Calculated properties

1. 4H-silicon carbide, complex of a substitutional chlorine impurity at the carbon site and a substitutional titanium impurity at the silicon site, 4H polytype, charge +2, spin 1/2, on the quasi-cubic site of C and the quasi-cubic site of Si, about Cs symmetry, nucleus: Si with 4 C at 1.82 to 1.91 Å, 3.23 Å from the atom with the most spin, mean of 2 alike: HSE (remark: the isotropic part lacks core polarization) isotropic ²⁹Si hyperfine coupling a -9.52 MHz, axial ²⁹Si hyperfine coupling b (A∥ = a + 2b) -0.87 MHz
2. diamond cubic silicon (Fd-3m, #227), complex of a selenium substitutional and an interstitial fluorine atom, charge 0, spin 1/2, about Cs symmetry, nucleus: Si with 4 Si at 2.36 to 2.37 Å, 5.83 Å from the atom with the most spin, mean of 6 alike: PBEsol on HSE06 geometries (remark: probably depends on the cell's size; sensitive to the k-mesh; the isotropic part lacks core polarization) isotropic ²⁹Si hyperfine coupling a -19.5 MHz, axial ²⁹Si hyperfine coupling b (A∥ = a + 2b) -0.21 MHz
3. β-silicon nitride, substitutional silver impurity at the silicon site, charge 0, spin 3/2, about Cs symmetry, nucleus: Si with 4 N at 1.71 to 1.74 Å, 4.13 Å from the atom with the most spin, mean of 2 alike: PBEsol on HSE06 geometries (remark: the isotropic part lacks core polarization) isotropic ²⁹Si hyperfine coupling a 3.31 MHz, axial ²⁹Si hyperfine coupling b (A∥ = a + 2b) -0.46 MHz